Compound & Space group & Case & Theory & Remark & Result \\
\hline
RuSi31 & I-43m & (100)-oriented surface & DFT (r2SCAN) & may be polar & E_surf 1.5 J m⁻² \\
Y2SbSe & P4/mmm & (001)-oriented surface & r2SCAN+rVV10 & - & E_surf 0.8 J m⁻² \\
Sn2RhCa & Cmcm & (041)-oriented surface & r2SCAN+rVV10 & - & electron work function 3.8 eV \\
AlIr2Lu2 & Immm & - & DFT (r2SCAN) & - & net magnetization 0.0 μB/atom \\